crystal & symmetry & case & functional & remark & effective vibrational energy ħΩ of the charge +2 state along the +2/+1 configuration coordinate [meV] & structural relaxation energy of the q = +1 state from the atomic positions of the q = +2 state [eV] & Huang–Rhys S of the final charge state +1 after a vertical transition at the geometry of charge state +2 & effective vibrational energy ħΩ of the charge +1 state along the +2/+1 configuration coordinate [meV] & spectral width of the emission at T = 0 K (e⁻ capture, initial q = +2) [eV] \\
\hline
monoclinic HfO2 & P21/c & Mn on Hf's site, net spin 5 μB at charge +2 and 4 μB at charge +1 & DD-r2SCAN & the spin is unsure; such values missed their lab check & 25 & 1.13 & 36 & 26 & 0.48 \\